| Crystal | Space group | Case | Functional | Remark | Result |
|---|---|---|---|---|---|
| CuCdO2 | I41/a | - | r2SCAN+U | - | cell volume per atom 11.4 Å³/atom |
| cubic ZnFe3 (311) surface | No. 225 | - | r2SCAN | - | surface energy 2.13 J/m^2 |
| monoclinic Nb10C7 | No. 12 | - | r2SCAN | - | net magnetization 0.00 μB per atom |
| triclinic Zr6NS5O21F15 | No. 1 | start: HSE06 | G₀W₀@HSE06 | - | minimum direct G0W0 band gap (HSE06 starting point) 5.79 eV; G0W0 offset of the lowest direct gap above the band gap (HSE06 starting point) 0.00 eV |
| cubic MnTi6Ge | No. 200 | - | r2SCAN | - | largest atomic magnetic moment 3.39 μ_B; saturation magnetisation μ_0M_s 0.00 T; magnitude of the spin polarisation of the Fermi-level density of states 0.00 %; FM stabilisation energy against the most favourable competing order -17 meV per magnetic atom |
| triclinic BiAgCu | No. 1 | - | r2SCAN+rVV10 | - | formation enthalpy 0.04 eV/atom |
| rhombohedral MoVO3 | No. 148 | - | r2SCAN+U | - | cell volume per atom 11.0 Å³/atom |
| Ba2WPN5 | P21/m | - | r2SCAN | - | cell volume per atom 18.4 Å³/atom |
| Fe6UO12 | R-3 | (0001) surface | r2SCAN | - | valence band maximum below the vacuum level 6.50 eV |
| cubic MgTe | No. 223 | - | an optimally tuned hybrid (PBE-based, with a spin-orbit correction) | - | offset of the lowest direct gap above the band gap, calculated with the optimally tuned hybrid 0.00 eV |
| orthorhombic Sn2GeO6 | No. 58 | - | r2SCAN+rVV10 | - | computed min. direct gap 1.84 eV |
| monoclinic ZrOSe2 | No. 11 | nonmagnetic calculation | r2SCAN+rVV10 | - | formation enthalpy -1.85 eV/atom |
| Sn2P2S6 | Pc | - | HSE06 | - | computed Eg 2.82 eV |
| monoclinic Hf4S5 | No. 8 | nonmagnetic calculation | r2SCAN+rVV10 | - | formation enthalpy -1.76 eV/atom |
| monoclinic Mo2O2BrCl5 | No. 8 | - | r2SCAN+U+rVV10 | - | net magnetization 0.00 μB per atom |
| Li6Nb4Mn5H30 | Imm2 | (031) surface | r2SCAN | - | surface energy 0.78 J/m^2 |
| hexagonal ZnNa2Ge | No. 194 | - | r2SCAN | - | net magnetization 0.00 μB per atom |
| orthorhombic VScCoO4 | No. 74 | - | r2SCAN+U | - | computed min. direct gap 1.33 eV |
| tetragonal VMn4O5 | No. 87 | start: HSE06 | spin-polarised G₀W₀@HSE06 (with PBEsol+U's spin-orbit coupling added) | - | HSE06+G0W0 band gap with spin-orbit coupling 2.15 eV; exchange splitting of the conduction band minimum from G0W0 on top of HSE06 including spin-orbit coupling 0.00 eV; offset of the lowest unoccupied d level above the conduction band edge from HSE06-based G₀W₀ including spin-orbit coupling 1.86 eV |
| orthorhombic SnPbAgSbTe4 (012) surface | No. 47 | - | r2SCAN | - | surface energy 0.20 J/m^2 |
| tetragonal MgGeAs2 | No. 92 | - | r2SCAN+rVV10 | - | formation enthalpy -0.27 eV/atom |
| rhombohedral Sn2Zn3Cs2 | No. 166 | - | r2SCAN | - | density 3.63 g/cm^3; formation energy with respect to competing phases 156 meV per atom; E_coh per atom 1.83 eV/atom |
| monoclinic Mo(NH3)4O(OH)·2H2O | No. 8 | - | derived from the RPA on the spins' coupling (on r2SCAN+U's orbitals) | - | RPA stabilization energy of the lowest antiferro- or ferrimagnetic order over FM 380 meV per magnetic atom |
| trigonal Cu3YO6 | No. 164 | - | r2SCAN | - | computed Eg 0.51 eV |
| orthorhombic AlMoB2O6 | No. 34 | - | r2SCAN+U | - | density 4.16 g/cm^3; formation energy with respect to competing phases 105 meV per atom |
| YMg2O2(PO4) | Cmc21 | - | r2SCAN+rVV10 | - | formation enthalpy -3.11 eV/atom |
| Ca3Sc | P4/mmm | - | r2SCAN | - | cell volume per atom 37.4 Å³/atom |
| trigonal Fe6Mn2ReScGe2 | No. 156 | - | rVV10 | the magnetic order is undecided | largest atomic magnetic moment 3.06 μ_B; saturation magnetisation μ_0M_s 1.15 T; magnitude of the spin polarisation of the Fermi-level density of states 22 %; FM stabilisation energy against the most favourable competing order 0.0 meV per magnetic atom |
| Cu4VO4 | I-4m2 | - | r2SCAN+U | - | computed min. direct gap 0.79 eV |
| cubic HfRb2TeO6 (100) surface | No. 225 | - | r2SCAN+rVV10 | - | valence band maximum below the vacuum level 4.66 eV |
| monoclinic GaRh3Co2Fe6 | No. 10 | - | r2SCAN | - | cell volume per atom 12.6 Å³/atom |
| orthorhombic FeAgRbF6 | No. 62 | - | r2SCAN+U | - | largest atomic magnetic moment 4.05 μ_B; saturation magnetisation μ_0M_s 0.00 T; FM stabilisation energy against the most favourable competing order -38 meV per magnetic atom |